DFT results

When YScMg2B2 (P-4m2) is calculated with r²SCAN, the E_form is -0.1 eV atom⁻¹.
We ran r²SCAN+rVV10 on tetragonal ordered Hg0.75Cd0.25S (I-42m) and found that its E_form is -0.3 eV atom⁻¹.
We ran r²SCAN+rVV10 on triclinic KPOF5 (P-1) and found that its E_form is -2.7 eV atom⁻¹.
When tetragonal Be2GeO4 (I-42d) is calculated with r²SCAN, the E_form is -2.4 eV atom⁻¹.